Computed values

- single Hf-for-Ti substitution 0.8 Å under the mixed Si–Ti termination of TiSi(210), b < c < a setting: BEEF-vdW on rescaled rev-vdW-DF2 geometries (remark: the same calculation in rev-vdW-DF2 missed its lab check on pure metals) Hf_Ti defect formation energy with chemical potentials from solid Hf and solid Ti 0.02 eV, segregation energy E_seg with respect to the same type of site at a depth of 5.1 Å (negative if this site is favoured) -0.08 eV
- single Ga-for-Si substitution 5.0 Å under the mixed Ni–Si termination of NiSi(010), unit cell with b < a < c: RPBE on rescaled rev-vdW-DF2 geometries (remark: the same calculation in rev-vdW-DF2 missed its lab check on pure metals) energy change on replacing one silicon atom with gallium drawn from gaseous GaH3 less 3/2 H2, the removed atom going to solid silicon -0.85 eV
- In_Ni defect at a site 5.2 Å under the (100) surface of ferromagnetically ordered Ni: rev-vdW-DF2 (remark: this method missed its lab check on pure metals) ΔE for host + InH3(g) → host with In replacing one Ni + 3/2 H2(g) + Ni(s, ferromagnetic) -1.84 eV
- substitutional Sn on the Si site 0.5 Å below the Si/Ti-terminated C54-TiSi2(131) surface, indices refer to a cell with a < b < c: rev-vdW-DF2 (remark: this method missed its lab check on pure metals) substitutional defect formation energy with chemical potentials from solid α-Sn and solid Si 0.34 eV, segregation energy E_seg with respect to the same type of site at a depth of 4.6 Å (negative if this site is favoured) -0.95 eV
- substitutional Ta on the Hf site in amorphous Hf41Si11N48, site-averaged: RPBE on r2SCAN geometries (remark: not checked against measurements; a learned potential made the glass) formation energy of the substitutional atom, bulk Ta and Hf references 1.31 eV
- Mo(111) slab with a single Mn-for-Mo substitution at 0.7 Å depth: RPBE on rescaled rev-vdW-DF2 geometries (remark: the same calculation in rev-vdW-DF2 missed its lab check on pure metals) substitution energy relative to an isolated Mn atom and bulk Mo -3.08 eV, segregation energy E_seg with respect to the same type of site at a depth of 5.2 Å (negative if this site is favoured) -0.43 eV
- Nb on Zr's site in amorphous Ru50Zr50, mean over sites: r2SCAN (remark: not checked against measurements; a learned potential made the glass; only 1 site gave a value) formation energy of the substitutional atom, bulk Nb and Zr references 0.67 eV
- Ir substituting for one Si atom at a depth of 2.6 Å in Si-terminated RhSi(011) (MnP structure), unit cell with b < a < c: rev-vdW-DF2 (remark: this method missed its lab check on pure metals) Ir_Si defect formation energy with chemical potentials from solid Ir and solid Si 3.48 eV, segregation energy E_seg with respect to the same type of site at a depth of 4.2 Å (negative if this site is favoured) -0.25 eV
- H_W defect 3.1 Å beneath the Si-terminated surface of tetragonal WSi2(112), H relaxed to one side of the vacancy, including the energy of vacancy formation: BEEF-vdW on rescaled rev-vdW-DF2 geometries (remark: the same calculation in rev-vdW-DF2 missed its lab check on pure metals) substitution energy of H for W, H from gaseous ½ H2, W returned to solid W 3.10 eV, segregation energy E_seg with respect to the same type of site at a depth of 5.1 Å (negative if this site is favoured) -0.53 eV
- Ni in place of one Ta atom 0.9 Å below the N-terminated ε-TaN(10-11) surface: BEEF-vdW on rescaled rev-vdW-DF2 geometries (remark: the same calculation in rev-vdW-DF2 missed its lab check on pure metals; a host atom moved far off its site) ΔE_subst with ferromagnetic Ni(s) as source and Ta(s) as sink 1.83 eV, segregation energy E_seg with respect to the same type of site at a depth of 3.3 Å (negative if this site is favoured) -1.23 eV
- Mo substituting for one Si atom at a depth of 2.6 Å in Si/Ti-terminated Ti5Si3(0001): RPBE on rescaled rev-vdW-DF2 geometries (remark: the same calculation in rev-vdW-DF2 missed its lab check on pure metals) Mo_Si defect formation energy with chemical potentials from solid Mo and solid Si 2.54 eV, segregation energy E_seg with respect to the same type of site at a depth of 5.1 Å (negative if this site is favoured) -0.31 eV
- Nb substituting for one Si atom at a depth of 2.7 Å in Si-terminated IrSi(011), unit cell with b < a < c: r2SCAN+rVV10 on rescaled rev-vdW-DF2 geometries (remark: the same calculation in rev-vdW-DF2 missed its lab check on pure metals; a whole plane shifted sideways, so it may depend on the slab's size) Nb_Si defect formation energy with chemical potentials from solid Nb and solid Si 0.77 eV
- substitutional La on the Zr site in amorphous Ru50Zr50, site-averaged: r2SCAN (remark: not checked against measurements; a learned potential made the glass; only 1 site gave a value) formation energy of the substitutional atom, bulk La and Zr references 1.18 eV
- substitutional Ag on the Ni site in amorphous Ni60Nb40, site-averaged: r2SCAN (remark: not checked against measurements; a learned potential made the glass; only 2 sites gave a value) formation energy of the substitutional atom, bulk Ag and Ni references 1.63 eV
- substitutional Pd on the W site in amorphous Ni55W45, site-averaged: r2SCAN (remark: not checked against measurements; a learned potential made the glass; only 1 site gave a value) formation energy of the substitutional atom, bulk Pd and W references 0.35 eV
- Ir substituting for one Si atom in the outermost atomic layer of Si-terminated TaSi2(10-12), optimized geometry has Ir off its nominal site: rev-vdW-DF2 (remark: this method missed its lab check on pure metals) Ir_Si defect formation energy with chemical potentials from solid Ir and solid Si 1.50 eV, segregation energy E_seg with respect to the same type of site at a depth of 4.2 Å (negative if this site is favoured) 0.26 eV
- substitutional Sc at the Mo site 2.4 Å below the Si-terminated Mo3Si(110) surface: RPBE on rescaled rev-vdW-DF2 geometries (remark: the same calculation in rev-vdW-DF2 missed its lab check on pure metals) Sc_Mo defect formation energy with chemical potentials from solid Sc and solid Mo 0.41 eV, segregation energy E_seg with respect to the same type of site at a depth of 4.1 Å (negative if this site is favoured) 0.30 eV
- Ti on Nb's site in amorphous Ni60Nb40, mean over sites: PBEsol on r2SCAN geometries (remark: not checked against measurements; a learned potential made the glass; only 2 sites gave a value) formation energy of the substitutional atom, bulk Ti and Nb references -0.37 eV
- substitutional B on the W site in amorphous W39Si23N38, site-averaged: RPBE on r2SCAN geometries (remark: not checked against measurements; a learned potential made the glass) formation energy of the substitutional atom, bulk B and W references 0.47 eV
- Rh substituting for one Mo atom at a depth of 2.4 Å in Si-terminated hexagonal MoSi2(10-11): r2SCAN+rVV10 on rescaled rev-vdW-DF2 geometries (remark: the same calculation in rev-vdW-DF2 missed its lab check on pure metals) Rh_Mo defect formation energy with chemical potentials from solid Rh and solid Mo -0.28 eV, segregation energy E_seg with respect to the same type of site at a depth of 4.6 Å (negative if this site is favoured) -0.67 eV
- Nb substituted for one Ti atom 4.2 Å below the TiN(100) surface: r2SCAN+rVV10 on rescaled rev-vdW-DF2 geometries (remark: the same calculation in rev-vdW-DF2 missed its lab check on pure metals; run without spin, though it may be magnetic) Nb_Ti defect formation energy with chemical potentials from solid Nb and solid Ti 1.66 eV
- Nb on W's site in amorphous W36Si14N50, mean over sites: PBEsol on r2SCAN geometries (remark: not checked against measurements; a learned potential made the glass) formation energy of the substitutional atom, bulk Nb and W references -1.19 eV
- substitutional Ga on the Ru site in amorphous Ru37Ta37N26, site-averaged: RPBE on r2SCAN geometries (remark: not checked against measurements; a learned potential made the glass; only 2 sites gave a value) formation energy of the substitutional atom, bulk Ga and Ru references -0.15 eV
- substitutional Mg at the Zr site 4.6 Å below the Si-terminated ZrSi2(021) surface, c < a < b setting: RPBE on rescaled rev-vdW-DF2 geometries (remark: the same calculation in rev-vdW-DF2 missed its lab check on pure metals) Mg_Zr defect formation energy with chemical potentials from solid Mg and solid Zr 2.98 eV
- substitutional Zn on the Ru site in amorphous Ru37Ta37N26, site-averaged: r2SCAN (remark: not checked against measurements; a learned potential made the glass; only 2 sites gave a value) formation energy of the substitutional atom, bulk Zn and Ru references 0.35 eV
- Ir in place of one Rh atom in the top plane of the Rh(100) surface: rev-vdW-DF2 (remark: this method missed its lab check on pure metals) Ir_Rh defect formation energy with chemical potentials from solid Ir and solid Rh 0.20 eV, segregation energy E_seg with respect to the same type of site at a depth of 3.7 Å (negative if this site is favoured) 0.27 eV
- substitutional Ta at the Si site 0.4 Å below the Sc-terminated ScSi(010) surface, c < a < b setting: rev-vdW-DF2 (remark: this method missed its lab check on pure metals) Ta_Si defect formation energy with chemical potentials from solid Ta and solid Si 3.62 eV
- substitutional Y on the Zr site in amorphous Ru50Zr50, site-averaged: RPBE on r2SCAN geometries (remark: not checked against measurements; a learned potential made the glass; only 1 site gave a value) formation energy of the substitutional atom, bulk Y and Zr references 0.50 eV
- substitutional Zr on the Ru site in amorphous Ru70Ta30, site-averaged: PBEsol on r2SCAN geometries (remark: not checked against measurements; a learned potential made the glass) formation energy of the substitutional atom, bulk Zr and Ru references 0.11 eV
- substitutional Zr on the Ti site in amorphous Ti38B25N37, site-averaged: RPBE on r2SCAN geometries (remark: not checked against measurements; a learned potential made the glass) formation energy of the substitutional atom, bulk Zr and Ti references 0.32 eV
- F substituting for one Al atom in the outermost atomic layer of Al-terminated NiAl(100): rev-vdW-DF2 (remark: this method missed its lab check on pure metals; the clean slab may be magnetic; metastable, as the impurity lies over 1 eV lower away from the site) energy to replace one aluminum atom with fluorine, referred to gaseous HF less half a molecule of H2 and to solid aluminum 1.62 eV
- substitutional H at a lattice site 2.2 Å below the stepped Ir(211) surface, H relaxed to one side of the vacancy, including the energy of vacancy formation: BEEF-vdW on rescaled rev-vdW-DF2 geometries (remark: the same calculation in rev-vdW-DF2 missed its lab check on pure metals; metastable, as the impurity lies lower away from the site) substitution energy of H for Ir, H from gaseous ½ H2, Ir returned to solid Ir 1.38 eV, segregation energy E_seg with respect to the same type of site at a depth of 4.6 Å (negative if this site is favoured) -0.74 eV